compound; symmetry; system; theory; result
monoclinic Cd4PbS5; C2/m; (010) surface plane, 5.8 Å thin film; DFT-PBEsol; electron affinity 4.67 eV
Rh2O3(II)-type indium sesquioxide; -; (010) surface plane, 8.3 Å thin film; r2SCAN+D3(BJ)-ATM; surface energy 1.72 J/m²